Computed values

Compound & Symmetry & Theory & Remark & Lowest zone-center optical phonon frequency (negative if imaginary) [1/cm] \\
\hline
Cs$_{2}$HfF$_{4}$Cl$_{2}$ & No. 12 & LDA & doubtful: it relaxed to a cell whose proportions differ from the given one's by over 8% & 36.51 \\
Mg$_{2}$Hg$_{4}$SSe$_{5}$ & No. 156 & PET-MAD-S 1.6+D3(BJ) (machine-learned potential) & - & 17.98 \\
magnesium iron germanide (Mg$_{2}$Fe$_{3}$Ge) & No. 166 & PET-OMat-S (machine-learned potential) & - & 130.5 \\
Mn2Fe2Co3 & Cm & MACE-MPA-0 (machine-learned potential) & - & 60.96 \\
TaMoC2 & P-6m2 & HSE06 & - & 149.5 \\
hafnium tantalum nitride (Hf$_{2}$Ta$_{3}$N$_{4}$) & No. 164 & PET-OMat-S (machine-learned potential) & - & 39.86 \\
intermetallic Fe$_{2}$Mn & No. 63 & MEAM (force field) & - & 107.8 \\
calcium nickel vanadium oxide (Ca$_{3}$NiVO$_{6}$) & No. 167 & MACE-MPA-0 (machine-learned potential) & - & 89.80 \\